Simulation summary

CCHCHCCHO adsorbed on Ir(111)
functional: rev-vdW-DF2
remark: this method missed its lab check
ΔE_form with CH₄, H₂O and H₂ gases as the energy reference: 5.20 eV

CH₃C(CH₂)C(CH₃)CH₂O(ads) on Ru(10-15)
functional: r2SCAN+rVV10//rev-vdW-DF2
remark: the same calculation in rev-vdW-DF2 missed its lab check
ΔE_form with CH₄, H₂O and H₂ gases as the energy reference: 3.50 eV

RhO(CH2CHCH2) adsorbed on Rh(211)
functional: optB88-vdW//rev-vdW-DF2
remark: the same calculation in rev-vdW-DF2 missed its lab check
formation energy relative to Rh(s), CH₄(g), H₂O(g) and H₂(g): 2.02 eV

Rh(CH₂CHCH₂)₂(CH₂CHCH) on Al/Rh-terminated RhAl(110)
functional: rev-vdW-DF2
remark: this method missed its lab check
formation energy relative to Rh(s), CH₄(g) and H₂(g): 8.47 eV

vacant O site in amorphous In–Ga–Zn oxide (In:Ga:Zn = 1:1:4), mean over sites, Fermi level at the conduction band minimum, against ½O₂
functional: HISS
remark: a learned potential made the glass; not checked against measurements; some of its traps are shallow in r2SCAN, and may ionise in a larger cell
ΔEf (charge 0): 4.00 eV

CH₃C(CH)OH adsorbed on the Si-terminated NiSi₂(111) surface
functional: rev-vdW-DF2
remark: this method missed its lab check
ΔE_form with CH₄, H₂O and H₂ gases as the energy reference: 2.71 eV

N-vacancy defect near the interface between Si₃N₄ and Si(111), 4.2 Å into the amorphous Si₃N₄ from interface 2, site bonded to 3 Si, EF at the VBM of Si, vs. N₂ molecules
functional: HISS
remark: one site in one model; includes a wider rearrangement of the stack; not checked against measurements
ΔEf, charge state +1: 1.98 eV

CH₃N(C)CHCHN(CH₂)CH₂ on Ni-terminated δ-Ni₂Si(100), axes b < a < c
functional: rev-vdW-DF2
remark: this method missed its lab check
ΔE_form with CH₄, NH₃ and H₂ gases as the energy reference: 7.39 eV

TiCl adsorbed on Al-terminated γ-TiAl(110)
functional: optB88-vdW//rev-vdW-DF2
remark: the same calculation in rev-vdW-DF2 missed its lab check
formation energy relative to Ti(s), HCl(g) and H₂(g): -1.74 eV

amorphous indium gallium oxide (3:1 In:Ga) with one O replaced by N, O site whose first shell was In at 2.15, 2.16, 2.17 and 2.21 Å, electron chemical potential at the CBM, atomic chemical potentials set by ½N₂ and ½O₂
functional: DD-PBE0
remark: a learned potential made the glass; not checked against measurements, and a related check on crystals missed; a single hole may be bound too weakly; one site in one model
ΔEf (charge 0): 5.08 eV

an interstitial O2 molecule in amorphous In-Ga oxide (In:Ga = 1:2), at a site beside a void where it rests at charge 0 as a triplet O2 molecule, with O bonded to In at 2.48 Å, and O bonded to no metal, Fermi level at the conduction band minimum, against O2 gas
functional: HSE06 (relaxed in HSE06)
remark: a learned potential made the glass; not checked against measurements, and a related check on crystals missed; without dispersion; one site in one model
ΔEf (charge 0): 1.74 eV
ΔEf (charge -1): 0.90 eV
ΔEf (charge -2): 0.11 eV

NbHCp adsorbed on Si-terminated NbSi2(10-12)
functional: rev-vdW-DF2
remark: this method missed its lab check
formation energy relative to Nb(s), CH₄(g) and H₂(g): 2.88 eV

fluorine incorporated in place of oxygen in an amorphous InGaZnO₄ network quenched at 3 kelvin per picosecond, mean over sites, EF = Ec, versus ½F₂ and ½O₂
functional: DD-PBE0
remark: a learned potential made the glass; not checked against measurements; some sites trap no further electrons
ΔEf (charge +1): -0.33 eV

Co(PF3) adsorbed on Co(0001)
functional: r2SCAN+rVV10//rev-vdW-DF2
remark: the same calculation in rev-vdW-DF2 missed its lab check; a bond is so stretched that an adsorbate may be little more than its pieces; a ligand is bound by another atom than usual; some starts fell apart, so it may be short-lived
formation energy relative to Co(s), HF(g), PH₃(g) and H₂(g): -2.12 eV

single water molecule incorporated molecularly or as two hydroxyl groups in amorphous indium gallium zinc oxide (In:Ga:Zn = 2:1:3), at a site beside a void where it rests at charge 0 as two hydroxyls, with O bonded to Zn at 2.16 Å, In at 2.19 Å, Zn at 2.29 Å, and O bonded to Zn at 2.02 Å, Zn at 2.16 Å, In at 2.16 Å, Fermi level at the conduction band minimum, against water vapour
functional: HSE06 (relaxed in HSE06)
remark: a learned potential made the glass; not checked against measurements, and a related check on crystals missed; without dispersion; one site in one model
ΔEf (charge 0): -1.53 eV

Mo(PF₃)₂(ads) on Mo(110)
functional: r2SCAN+rVV10//rev-vdW-DF2
remark: the same calculation in rev-vdW-DF2 missed its lab check; some starts fell apart, so it may be short-lived
formation energy relative to Mo(s), HF(g), PH₃(g) and H₂(g): -6.16 eV